Calculated properties

GaAlO₃ in R-3, No. 148, (0001) plane strained biaxially by +1.6% by PET-MAD-S 1.6+D3(BJ) (machine-learned potential) => energy relative to the unstrained cell 7.421 meV/atom, mean in-plane stress, positive in tension 8.105 GPa
InGaAlSb₃ in P3m1, No. 156, under uniaxial strain of +3.6% in the [11-20] direction, other dimensions fixed by DFT (PBE) => energy relative to the unstrained cell 9.678 meV/atom, uniaxial stress, positive in tension 2.575 GPa
WReSe4, sheet, +2.4% biaxial strain in its plane by PET-OMAD-S (machine-learned potential) => energy relative to the unstrained cell 15.56 meV/atom, mean in-plane stress, positive in tension 3.138 N/m
Pb₂GeSi₅ in Cm, No. 8, -3% axial strain in the [010] direction by PET-OMAD-S (machine-learned potential) => energy relative to the unstrained cell 5.315 meV/atom, uniaxial stress, positive in tension -2.411 GPa
BN in Fmm2, -2% uniaxial strain along [010] by rev-vdW-DF2 => energy relative to the unstrained cell 0.600 meV/atom, uniaxial stress, positive in tension -0.812 GPa
TiPtSi in Pnma, No. 62, (001) plane strained biaxially by +2% by MACE-MPA-0 (machine-learned potential) => energy relative to the unstrained cell 10.20 meV/atom, mean in-plane stress, positive in tension 5.185 GPa
TiBiFe₂O₆ in R3, No. 146, -2.4% axial strain in the [0001] direction by MACE-MPA-0 (machine-learned potential) => energy relative to the unstrained cell 2.423 meV/atom, uniaxial stress, positive in tension -2.654 GPa
Zr3N2O3 in Cmc21, +2% biaxial strain in the (100) plane, other dimensions held by DFT (PBEsol) => energy relative to the unstrained cell 13.02 meV/atom, mean in-plane stress, positive in tension 7.309 GPa